Calculated properties

substitutional Ni at a lattice site 2.2 Å below the stepped Rh(211) surface was studied in RPBE on rescaled rev-vdW-DF2 geometries (remark: the same calculation in rev-vdW-DF2 missed its lab check on pure metals), where its E_f(Ni_Rh) referenced to solid Rh and FM bulk Ni equals 0.05 eV and its impurity segregation energy, E(this site) − E(same site type 4.5 Å deep) equals -0.14 eV.